First-principles data

DFT-PBEsol gives Sb4N6O in Pnnm a bulk modulus B0 of 57 GPa.
MS0 predicts that FeNb2S6 in Cm (+0.8% uniaxial strain along [010]) has a conduction-band effective mass of 0.51 m_0.
DFT-r2SCAN gives Ga2NiCu3Au2 in Amm2 a bulk modulus B0 of 150 GPa.
DFT-PBEsol predicts that Mg2CdAuZn4 in Pm (remark: doubtful: it relaxed to a cell whose proportions differ from the given one's by over 8%) has a D(E) averaged from about 0.2 eV below to about 0.2 eV above EF of 0.374 states/eV per atom.
DFT-r2SCAN predicts that VZr6Sb2 in P-62m has a calculated band gap of 0.00 eV.
WC gives AlScY6N8 in P2/m (remark: doubtful: it includes the strain energy of another functional's geometry) a formation energy of -1.96 eV per atom.
DFT-PBEsol predicts that zinc-blende SiGe in F-43m has a conduction-band effective mass of 0.27 m_0.
DFT-r2SCAN gives Ni3Co3GeSi5 in Pmm2 ((001)-plane biaxial strain: -1.5%, cell clamped out of plane) a D(E) averaged from about 0.4 eV below to about 0.4 eV above EF of 0.278 states/eV per atom, an electron spin polarization in an energy window around EF of -26.77 % and a largest single-site spin moment (m_max) of 0.652 Bohr magnetons.